Crystal	Case	Method	Remark	⁷¹Ga C_Q [MHz]
a-In–Ga–Zn–O with cation ratio In:Ga:Zn = 2:1:1	Ga atom (bonded to 4 O at 1.85 to 1.97 Å), sample 7, generated by quenching, no defect introduced	HSE06 on r2SCAN geometries	such values missed their lab check; a learned potential made the glass	30.1
a-InGaO (In:Ga = 1:2)	Ga atom (bonded to 4 O; to 5 O without the defect; 2.26 Å from the defect) at an O vacancy (charge 0; the missing O was bonded to 4 Ga; nearest metals Ga at 1.8 Å, Ga at 2.1 Å, Ga at 2.3 Å, Ga at 2.3 Å and Ga at 3.2 Å)	HSE06 on r2SCAN geometries	such values missed their lab check; a learned potential made the glass	18.6